DFT results

| crystal | theory | remark | electron barrier [eV] | hole barrier [eV] |
|---|---|---|---|---|
| Ta (110) [Im-3m]/GeSe (100) [Pnma], coincidence cell 2 | r²SCAN+rVV10 with HSE06 band edges | this method failed a lab check: a barrier's change between two metals on one substrate | 0.0531 | 1.28 |